First-principles data

LAK on r2SCAN geometries predicts that a Ga atom (bonded to 4 O; 2.98 Å from the defect) at interstitial H (charge +1; as a hydroxyl; nearest metals Zn at 2.4 Å, In at 2.7 Å, Zn at 2.9 Å, Ga at 3.0 Å and Zn at 3.0 Å) in amorphous InGaZnO4 (cooled at 3 K/ps) (remark: such values missed their lab check; a learned potential made the glass; includes a lasting rearrangement of the glass) has a quadrupole coupling C_Q of ⁷¹Ga of -23.3 MHz.